Calculations on Pb2SbVO6 (Amm2) (+2.25% biaxial strain in the (100) plane) with GGA-PBE yield a strain energy per atom of 2.641 meV per atom and a ⟨σ_∥⟩ (tension positive) of 0.961 GPa. With r²SCAN, we obtain for WNb2Mo3Co7 (R3m) (+0.75% biaxial strain in the (11-20) plane) (remark: doubtful) a strain energy per atom of 1.758 meV per atom and a ⟨σ_∥⟩ (tension positive) of 2.798 GPa. Calculations on monoclinic SiGe₃O₈ (C2) (under biaxial strain of -2.4% in the (010) plane, other dimensions fixed) with PET-MAD-S 1.6 (machine-learned potential) yield a strain energy per atom of 2.567 meV per atom and a ⟨σ_∥⟩ (tension positive) of -1.238 GPa. Calculations on orthorhombic titanium monosilicide (Cmmm) (under uniaxial strain of -3.6% in the [001] direction) with GGA-PBE (remark: doubtful) yield a strain energy per atom of 9.937 meV per atom.